DFT results

crystal	symmetry	case	method	remark	result
non-crystalline In–Ga–Zn oxide with [In]:[Ga]:[Zn] = 2:1:1	-	O atom (neighbours Zn at 1.93 Å (which has 4 O), In at 2.14 Å (5 O), In at 2.16 Å (6 O), In at 2.47 Å (5 O); 2.23 Å from the defect) at an O vacancy holding one H (charge -1; as H on metal; the missing O was bonded to 3 In and 1 Zn; nearest metals In at 1.8 Å, In at 2.1 Å, Zn at 2.2 Å, In at 2.3 Å and Ga at 3.2 Å)	LAK ΔSCF on r2SCAN geometries	not checked against measurements; a learned potential made the glass; it may ionize in a larger cell; metals trap two of the electrons, and in HSE06 such forms are almost never as stable as charge +1; without the cell's charged background, about 0.2 eV higher per unit of positive charge	O 1s core-level shift (CLS) from the mean O binding energy in the pristine film -0.75 eV
BeSe (beryllium selenide)	F$\bar{4}$3m, #216	cleavage fracture on (111) planes, interlayer spacing 2.24 Å at the cut, Be termination on one face and Se on the other	HSE06 on r2SCAN geometries	not checked against measurements; may depend on the slab's thickness	work of cleavage into two relaxed (1×1) surfaces 3.61 J/m2
gas-phase dissociative electron attachment e⁻ + MgCp(vinyl) → MgCp + C2H3⁻	-	-	ωB97M-V//ωB97X-D3(BJ)	not checked against measurements	thermochemical threshold E$_{th}$(0 K) 2.49 eV
amorphous In-Zn oxide (In:Zn = 2:1)	-	O atom (bonded to 2 In and 1 Zn; 2.95 Å from the defect) at interstitial H (charge -1; as H on metal; nearest metals In at 1.8 Å, In at 1.9 Å, Zn at 2.6 Å, In at 3.2 Å and Zn at 3.5 Å)	HSE06 on r2SCAN geometries	such values missed their lab check; a learned potential made the glass; usually not the lowest form at this charge	¹⁷O quadrupolar coupling constant C_Q 3.74 MHz